First-principles data

Compound & Space group & System & Theory & Result \\
\hline
zircon (ZrSiO₄) & - & Sc dopant on a Zr site & hybrid DFT (HSE06) & distance from the Sc atom to its nearest neighbour, O (charge +1) 2.03 Å; displacement of the Sc atom from the lattice site (charge +1) 0.25 Å; distance from the Sc atom to its nearest neighbour, O (charge -1) 2.15 Å; displacement of the Sc atom from the lattice site (charge -1) 0.00 Å \\
α-Al2O3 & R-3c & Sc on Al's site & DFT (r2SCAN) & distance from the Sc atom to its nearest neighbour, O (charge 0) 1.98 Å; displacement of the Sc atom from the lattice site (charge 0) 0.11 Å; distance from the Sc atom to its nearest neighbour, O (charge -1) 2.04 Å; displacement of the Sc atom from the lattice site (charge -1) 0.18 Å \\